DFT (r2SCAN) run on Ca6Pb2N in Fm-3m finished: minimum calcium–nitrogen bond distance d_min = 2.37 Å, minimum calcium–lead bond distance d_min = 3.52 Å
DFT (r2SCAN) run on La2Ir4ZnGa3 in P-4m2, #115 finished: minimum iridium–gallium bond distance d_min = 2.49 Å, minimum iridium–zinc bond distance d_min = 2.54 Å, minimum lanthanum–gallium bond distance d_min = 3.27 Å
r2SCAN+rVV10 run on C9H12ClN3O4 in P-1, #2 finished: minimum hydrogen–nitrogen bond distance d_min = 1.01 Å, minimum hydrogen–oxygen bond distance d_min = 1.01 Å, minimum carbon–hydrogen bond distance d_min = 1.08 Å, minimum oxygen–nitrogen bond distance d_min = 1.23 Å, minimum carbon–oxygen bond distance d_min = 1.25 Å, distance between nearest carbon atoms = 1.37 Å
r2SCAN+rVV10 run on C15H10Cl2N2O2 in P-1, #2 finished: minimum carbon–chlorine bond distance d_min = 1.73 Å
r2SCAN+U run on Na2VSiO4(CO3) in P2_1/m, #11 finished: minimum carbon–oxygen bond distance d_min = 1.24 Å, minimum silicon–oxygen bond distance d_min = 1.61 Å, minimum vanadium–oxygen bond distance d_min = 1.82 Å, minimum sodium–oxygen bond distance d_min = 2.24 Å
DFT (r2SCAN) run on Fr2TlGdF6 in Fm-3m, #225 finished: minimum gadolinium–fluorine bond distance d_min = 2.21 Å, minimum thallium–fluorine bond distance d_min = 2.68 Å, minimum francium–fluorine bond distance d_min = 3.46 Å
r2SCAN+rVV10 run on KLiSn2Cl6 in P1 finished: minimum lithium–chlorine bond distance d_min = 2.47 Å, minimum tin–chlorine bond distance d_min = 2.54 Å, minimum potassium–chlorine bond distance d_min = 3.06 Å
DFT (r2SCAN) run on ScFe4Ga8 in I4/mmm, #139 finished: minimum iron–gallium bond distance d_min = 2.51 Å, minimum scandium–gallium bond distance d_min = 2.84 Å
DFT (r2SCAN) run on Sr3Ga3Al2 in Pnma finished: minimum gallium–aluminum bond distance d_min = 2.62 Å, minimum strontium–gallium bond distance d_min = 3.25 Å
r2SCAN+rVV10 run on LiInPaBr6 in P-31c, #163 finished: minimum lithium–bromine bond distance d_min = 2.75 Å, minimum protactinium–bromine bond distance d_min = 2.81 Å, minimum indium–bromine bond distance d_min = 3.21 Å
DFT (r2SCAN) run on Cu3Se2F2 in P21/c finished: minimum copper–fluorine bond distance d_min = 1.94 Å, minimum copper–selenium bond distance d_min = 2.35 Å
r2SCAN+rVV10 run on Zn(NH3)2Cl in C2/c finished: minimum nitrogen–hydrogen bond distance d_min = 1.02 Å, minimum zinc–nitrogen bond distance d_min = 2.03 Å, minimum hydrogen–chlorine bond distance d_min = 2.28 Å
DFT (r2SCAN) run on Na3Sr2PdO6 in C2/m finished: minimum palladium–oxygen bond distance d_min = 2.02 Å, minimum sodium–oxygen bond distance d_min = 2.30 Å, minimum strontium–oxygen bond distance d_min = 2.46 Å
DFT (r2SCAN) run on Ru5ZnSi4 in P4/mmm finished: minimum ruthenium–silicon bond distance d_min = 2.42 Å, minimum ruthenium–zinc bond distance d_min = 2.65 Å
DFT (r2SCAN) run on TlPaOS2 in P4/mmm, #123 finished: minimum protactinium–oxygen bond distance d_min = 2.09 Å, minimum protactinium–sulfur bond distance d_min = 2.68 Å, minimum thallium–sulfur bond distance d_min = 3.40 Å
r2SCAN+U run on iron antimonate (FeSbO4) in I-4m2, #119 finished: minimum antimony–oxygen bond distance d_min = 1.96 Å, minimum iron–oxygen bond distance d_min = 2.01 Å